Calculated properties

PET-OMat-S (machine-learned potential) run on MoFeSn (space group P6_3/mmc, #194) finished: lowest optical phonon frequency at Γ (imaginary shown as negative) = -45.55 cm-1
vdW-DF2 run on 1T-HfSe2 (space group P-3m1), +1% biaxial strain in the (0001) plane, other dimensions held finished: lowest optical phonon frequency at Γ (imaginary shown as negative) = 63.18 cm-1
MACE-MPA-0 (machine-learned potential) run on zinc-blende ZnSe (space group F-43m, #216), +1.5% (001) biaxial strain finished: lowest optical phonon frequency at Γ (imaginary shown as negative) = 184.8 cm-1
SevenNet-0+D3(BJ) (machine-learned potential) run on ScInN2 (space group I4_1/amd, #141) finished: lowest optical phonon frequency at Γ (imaginary shown as negative) = 129.8 cm-1
DFT-PBE run on Si5Ge3 (space group P-43m), -2.25% uniaxial strain along [110] finished: lowest optical phonon frequency at Γ (imaginary shown as negative) = 96.70 cm-1
PBE+D3(BJ) run on gray selenium (Se), under biaxial strain of +1% in the (0001) plane, other dimensions fixed finished: lowest optical phonon frequency at Γ (imaginary shown as negative) = 121.0 cm-1
MACE-MPA-0 (machine-learned potential) run on IrAl2 (space group P4/mmm, #123), +1% strain applied along the [110] axis finished: lowest optical phonon frequency at Γ (imaginary shown as negative) = 159.9 cm-1
PET-OMat-S (machine-learned potential) run on Bi2NiAlO6 (space group R3) finished: lowest optical phonon frequency at Γ (imaginary shown as negative) = 104.3 cm-1